At the DFT (r2SCAN) level, GeSiSn₂ [P3m1, trigonal] shows a formation energy of 0.21 eV per atom. At the PET-OMat-S (machine-learned potential) level, ZrMn4Al8 [I4/mmm] shows a formation energy of -0.36 eV per atom.